DFT results

crystal	space group	theory	mean distance from O to its 3 nearest neighbours [Å]
monoclinic ordered Zr0.25Ti0.75O2	Cm	GGA-PBEsol	1.988